Formula & Space group & System & Method & Longitudinal elastic modulus (AMSET input) [GPa] \\
\hline
triclinic AsBi$_3$Mo$_2$O$_{12}$ & P1, no. 1 & - & strained cells' stresses (r²SCAN) & 97 \\
orthorhombic HInO$_2$ & Pmn2$_1$, no. 31 & - & strained cells' stresses (r²SCAN) & 222 \\
monoclinic As$_3$SbSi$_2$Zn$_2$ & C2, no. 5 & - & strained cells' stresses (r²SCAN) & 130 \\
AgMg2AlTe4 & I-42m & - & strained cells' stresses (r²SCAN+rVV10) & 63 \\
wolframite-type MgWO4 & P2/c & - & strained cells' stresses (r²SCAN+U) & 244 \\
tetragonal ordered AlSb$_{0.5}$P$_{0.5}$ & I$\bar{4}$2d, no. 122 & - & strained cells' stresses (r²SCAN) & 126 \\
tetragonal Mg$_4$P$_3$Rb & P4/mmm, no. 123 & - & strained cells' stresses (r²SCAN+rVV10) & 60 \\
orthorhombic GaS$_6$Y$_3$ & Cmc2$_1$, no. 36 & - & strained cells' stresses (r²SCAN+rVV10) & 117 \\
Sr3SbBr3 & Pm-3m & - & strained cells' stresses (r²SCAN+rVV10) & 55 \\
orthorhombic Ba$_2$BiInS$_5$ & Cmc2$_1$, no. 36 & - & strained cells' stresses (r²SCAN+rVV10) & 77 \\
pyrite-type CdS$_2$ & - & temperature: 900, bands: hse06, carriers: electrons, doping: 19 & strained cells' stresses (r²SCAN) & 102 \\
monoclinic AsRuTe & P2$_1$/c, no. 14 & - & strained cells' stresses (r²SCAN+rVV10) & 263 \\